We ran r2SCAN+rVV10 on CsNpSe3 in Pm-3m, cubic and found that its G-modulus is 25.0 GPa, its E is 63.3 GPa, its Poisson's coefficient ν is 0.27, its volumetric mass density is 6.13 g/cm³, its B is 45.6 GPa and its universal elastic anisotropy index is 2.2.
When La2MgNi16 in R3m, rhombohedral is calculated with r2SCAN, the G-modulus is 69.0 GPa, the E is 180 GPa, the Poisson's coefficient ν is 0.30, the volumetric mass density is 8.36 g/cm³, the B is 150 GPa and the universal elastic anisotropy index is 0.15.
We ran r2SCAN on FeV2Se4 in Cm, monoclinic and found that its G-modulus is 44.0 GPa, its E is 109 GPa, its Poisson's coefficient ν is 0.23, its volumetric mass density is 5.85 g/cm³, its B is 67.4 GPa and its universal elastic anisotropy index is 0.11.
We ran r2SCAN on FePdPtAu in P4mm, tetragonal and found that its G-modulus is 48.0 GPa, its E is 132 GPa, its Poisson's coefficient ν is 0.38, its volumetric mass density is 15.2 g/cm³, its B is 184 GPa and its universal elastic anisotropy index is 0.93.